Zr2TiTe6 (space group C2/m), (20-1) surface, ending in 3 Te over Zr2Ti by r2SCAN+rVV10 -> surface energy σ 0.18 J/m²
cubic Ga7AlP8 (space group F-43m, No. 216), chromium on the gallium site (Cr_Ga), 4a site at (0, 0, 0) by r2SCAN with HSE06 band edges -> zero-phonon energy for hole capture at a centre of charge -1 1.33 eV, relaxation energy E_rel (hole capture, initial charge -1) 0.12 eV, average phonon energy for hole capture in charge state -1 32 meV, lower bound on the HR factor for hole capture at charge -1 3.8, classical barrier height Eb for nonradiative h⁺ capture at q = -1 2.96 eV, luminescence peak if a centre of charge -1 captures a hole radiatively 1.20 eV